orthorhombic W₅Ag intermetallic (Cmmm, orthorhombic), +1% biaxial strain in the (001) plane by HSE → lowest optical phonon at the zone centre (negative if imaginary) -27.61 cm⁻¹